DFT results

We ran ωB97M-V//r2SCAN+rVV10 on the reaction O-H* + Hf(OtBu)4 → O-Hf(OtBu)3* + tBuOH (Hf(OtBu)4 = tetrakis(tert-butoxo)hafnium) on a-Si₂N₂O with mixed termination (1.7 NH₂ + 3.4 OH + 3.4 NH per nm²) (A = 1.18 nm² per cell) (remark: r2SCAN+rVV10 missed its lab check on barriers; crowded by its periodic images; its edge-sharing tetrahedra may be unusually reactive; one patch of a glass that a learned potential made; the slab has a lower form) and found that its transition-state energy referenced to the reactants at infinite separation is -1.09 eV.

When the reaction MoCl5 → MoCl4* + Cl* at a full inhibitor layer of 3-hexyne (bound by hexyne + H* → C6H11*; 2.8 per nm²), less one molecule per cell, on wz-CoO(0001) with 5.7 bridging OH nm⁻², as a model of the native oxide on cobalt (at a gas pressure of 10 Pa, in a 1.40 nm² simulation cell) is calculated with transition-state theory on r2SCAN+rVV10 (remark: not checked against measurements; a surface atom is drawn up, over an unknown barrier; the product can fall back, so it assumes a further step that takes 1 s; with estimated vibrations), the log10 of the net rate per site in s⁻¹ at 250 °C, for this reaction in the absence of competing ones is 1.0, the log10 of the net rate per site in s⁻¹ at 400 °C, for this reaction in the absence of competing ones is 0.9 and the log10 of the net rate per site in s⁻¹ at 550 °C, for this reaction in the absence of competing ones is 0.8.

When the reaction C4H12NSi* + H2 → C4H13NSi + H* at a full inhibitor layer of bis(dimethylamino)dimethylsilane (bound by SiMe2(NMe2)2 + H* → SiC4H12N* + C2H7N; 2.0 per nm²) on amorphous MoO3 with 4.1 OH per nm² (a model of molybdenum's native oxide) (1.46 nm² cell, gas at 10 Pa) is calculated with transition-state theory on r2SCAN+rVV10 (remark: this method missed its lab check on layers' densities and losses; from a constrained structure, not a true saddle; one patch of a glass that a learned potential made; with estimated vibrations), the log10 of the net rate per site in s⁻¹ at 150 °C, for this reaction in the absence of competing ones is -16.3, the log10 of the net rate per site in s⁻¹ at 250 °C, for this reaction in the absence of competing ones is -12.4, the log10 of the net rate per site in s⁻¹ at 350 °C, for this reaction in the absence of competing ones is -9.8 and the log10 of the net rate per site in s⁻¹ at 450 °C, for this reaction in the absence of competing ones is -7.8.

We ran transition-state theory on rev-vdW-DF2//r2SCAN+rVV10 on the reaction Mo(CO)6 → Mo(CO)5* + CO* at a full inhibitor layer of N,N-dimethylaniline (bound by PhNMe2 → C8H10N* + ½ H2; 2.0 per nm²) on bare Mo(110) (1.54 nm² cell, gas at 10 Pa) (remark: not checked against measurements; from a constrained structure, not a true saddle; other bonds change too; with estimated vibrations) and found that its log10(k_−1/s⁻¹) for the reverse step at 250 °C is -6.3.

When the reaction C4H11O3Si* + H2 → Si(nBu)(OH)3 + H* at a full inhibitor layer of butyltrihydroxysilane (bound by Si(nBu)(OH)3 + OH* → SiC4H11O3* + H2O; 3.6 per nm²) on amorphous Al2O3 with 7.2 OH per nm² (1.11 nm² cell, gas at 10 Pa) is calculated with transition-state theory on ωB97M-V//r2SCAN+rVV10 (remark: r2SCAN+rVV10 missed its lab check on layers' densities and losses; one patch of a glass that a learned potential made; the slab has a lower form), the log10 of the net rate per site in s⁻¹ at 150 °C, for this reaction in the absence of competing ones is -26.6, the log10 of the net rate per site in s⁻¹ at 250 °C, for this reaction in the absence of competing ones is -21.2, the log10 of the net rate per site in s⁻¹ at 350 °C, for this reaction in the absence of competing ones is -17.5 and the log10 of the net rate per site in s⁻¹ at 450 °C, for this reaction in the absence of competing ones is -14.8.

We ran HSE06-D3(BJ)//r2SCAN+rVV10 on the reaction [C6H5N]H* + Zr(NMe2)4 → [C6H5N]Zr(NMe2)3* + HNMe2 (Zr(NMe2)4 = tetrakis(dimethylamido)zirconium) at a full inhibitor layer of aniline (bound by aniline + OH* → C6H6N* + H2O; 2.3 per nm²), less one molecule per cell, on hydroxylated m-ZrO₂(1̄11) with 4.5 bridging OH/nm² (A = 1.33 nm² per cell) (remark: not checked against measurements) and found that its transition-state energy referenced to the reactants at infinite separation is -1.07 eV, its E_a from the adsorbed state is 1.24 eV, its adsorbed-product state energy with respect to the isolated reactants is -2.21 eV and its reaction energy to the fully separated products, referenced to the separated reactants is -2.80 eV.

When the reaction N-H* + Ru(acac)2(CO)2 → N-Ru(acac)(CO)2* + Hacac (Ru(acac)2(CO)2 = bis(acetylacetonato)dicarbonylruthenium) on amorphous Si3N4 with 4.3 NH2 and 4.3 NH per nm² (2.33 nm² cell) is calculated with r2SCAN+rVV10 (remark: this method missed its lab check on barriers; its edge-sharing tetrahedra may be unusually reactive; one patch of a glass that a learned potential made; the saddle may be that of another motion; the slab has a lower form), the E_a from the adsorbed state is 1.40 eV and the transition-state energy referenced to the reactants at infinite separation is 0.36 eV.

When tetrakis(dimethylamido)hafnium adsorbed on a full inhibitor layer of (dimethylamino)trimethylsilane (bound by SiMe3(NMe2) + H* → SiC3H9* + C2H7N; 2.3 per nm²), less one molecule per cell, on hydroxylated rutile SnO2(110), with 4.7 terminal OH and 4.7 bridging OH per nm² (1.29 nm² cell) is calculated with optB88-vdW//r2SCAN+rVV10 (remark: not checked against measurements; sensitive to the slab's thickness), the molecular adsorption energy, E(surface + molecule) − E(surface) − E(molecule) is -1.43 eV.

When the reaction [C2H5S]* + Ru(tmm)(CO)3 → [C2H5S]Ru(tmm)(CO)2* + CO (Ru(tmm)(CO)3 = tricarbonyl(trimethylenemethane)ruthenium) at a full inhibitor layer of diethyl sulfide (bound by Et2S → C2H5S* + C2H5*; 2.2 per nm²) on TiN (100), bare (at a gas pressure of 10 Pa, in a 1.78 nm² simulation cell) is calculated with transition-state theory on r2SCAN+rVV10 (remark: not checked against measurements; other bonds change too; the separated products may be too high; with estimated vibrations), the E_a for desorption of the gaseous product (Arrhenius, 250 °C) is 0.39 eV, the base-10 logarithm of the Arrhenius A factor for release of the gaseous product from the surface, in s⁻¹, at 250 °C is 15.8 and the base-10 logarithm of the product desorption rate constant in s⁻¹ at 250 °C is 12.0.

When the reaction [C4H9S]* + RuCpEt(CO)2 → [C4H9S]Ru(C5H5)Et(CO)* + CO (RuCpEt(CO)2 = dicarbonyl(cyclopentadienyl)(ethyl)ruthenium) at a full inhibitor layer of butanethiol (bound by BuSH → C4H9S* + ½ H2; 5.7 per nm²), less one molecule per cell, on bare Ru(0001) (1.57 nm² cell, gas at 10 Pa) is calculated with transition-state theory on r2SCAN+rVV10 (remark: not checked against measurements; from a constrained structure, not a true saddle; the final products' energy is unknown; with estimated vibrations), the log10 of the net rate per site in s⁻¹ at 150 °C, for this reaction in the absence of competing ones is -27.3, the log10 of the net rate per site in s⁻¹ at 250 °C, for this reaction in the absence of competing ones is -22.7 and the log10 of the net rate per site in s⁻¹ at 350 °C, for this reaction in the absence of competing ones is -19.5.

When the reaction [C5H14NSi]* + CoCp(CO)2 → C5H5* + [C5H14NSi]Co(CO)2* (CoCp(CO)2 = dicarbonyl(cyclopentadienyl)cobalt) at a full inhibitor layer of (dimethylamino)trimethylsilane (bound by SiMe3(NMe2) → SiC5H14N* + ½ H2; 2.0 per nm²), less one molecule per cell, on pristine Co(0001) (at a gas pressure of 10 Pa, in a 1.47 nm² simulation cell) is calculated with transition-state theory on optB88-vdW//r2SCAN+rVV10 (remark: not checked against measurements; from a constrained structure, not a true saddle; with estimated vibrations), the log10 of the net rate per site in s⁻¹ at 150 °C, for this reaction in the absence of competing ones is -18.1, the log10 of the net rate per site in s⁻¹ at 250 °C, for this reaction in the absence of competing ones is -12.1 and the log10 of the net rate per site in s⁻¹ at 350 °C, for this reaction in the absence of competing ones is -8.1.

When MoOF4 adsorbed on a full inhibitor layer of aniline (bound by aniline → C6H6N* + ½ H2; 2.7 per nm²), less one molecule per cell, on pristine W(110) (A = 1.48 nm² per cell) is calculated with rev-vdW-DF2//r2SCAN+rVV10 (remark: not checked against measurements), the molecular adsorption energy, E(surface + molecule) − E(surface) − E(molecule) is -3.85 eV.

When the reaction [C6H5O]* + Ru(tmm)(CO)3 → [C6H5O]Ru(tmm)(CO)2* + CO (Ru(tmm)(CO)3 = tricarbonyl(trimethylenemethane)ruthenium) at a full inhibitor layer of phenol (bound by phenol + OH* → C6H5O* + H2O; 4.1 per nm²), less one molecule per cell, on amorphous SiO₂ with 4.1 OH per 100 Å² of surface (A = 1.45 nm² per cell) is calculated with r2SCAN+rVV10 (remark: not checked against measurements; from a constrained structure, not a true saddle; one patch of a glass that a learned potential made; the slab has a lower form), the transition-state energy referenced to the reactants at infinite separation is 1.90 eV and the E_a from the adsorbed state is 2.53 eV.

We ran r2SCAN+rVV10 on tetrakis(dimethylamido)zirconium adsorbed on model Ru native oxide: disordered RuO₂ overlayer on Ru(0001), 3.8 OH per nm² (A = 1.57 nm² per cell) (remark: includes a change of the surface's moments; includes a rearrangement of the surface; one patch of a glass that a learned potential made) and found that its minimum interatomic distance between Zr of the adsorbed molecule and O of the substrate surface is 2.17 Å, its minimum interatomic distance between N of the adsorbed molecule and Ru of the substrate surface is 2.06 Å, its adsorption-induced elongation of the molecule's longest-stretched Zr-N bond is 11 % and its net QTAIM (Bader) charge of the adsorbed species is 0.65 e.

When (2,4-dimethylpentadienyl)(ethylcyclopentadienyl)ruthenium adsorbed on a full inhibitor layer of butanethiol (bound by BuSH → C4H9S* + ½ H2; 6.1 per nm²) on bare Cu(111) (1.48 nm² cell, gas at 10 Pa) is calculated with transition-state theory on rev-vdW-DF2//r2SCAN+rVV10 (remark: not checked against measurements; with estimated vibrations), the log₁₀ of the equilibrium fractional surface coverage of the undissociated molecule at 250 °C, reactions excluded is -12.0.

We ran optB88-vdW//r2SCAN+rVV10 on the reaction Ru(PhEt)(Et-chd) → Ru(PhEt)* + Et-chd (Ru(PhEt)(Et-chd) = (1-ethyl-1,4-cyclohexadiene)(ethylbenzene)ruthenium) on amorphous InGaZnO₄ with 6.9 OH per 100 Å² of surface (A = 1.16 nm² per cell) (remark: not checked against measurements; one patch of a glass that a learned potential made; the slab has a lower form) and found that its adsorbed-product state energy with respect to the isolated reactants is -0.84 eV, its reaction energy to the fully separated products, referenced to the separated reactants is 0.16 eV, its ΔE_rxn (separated reactants → separated products, surface annealed) is -0.10 eV and its energy required to desorb the gaseous product is 1.00 eV.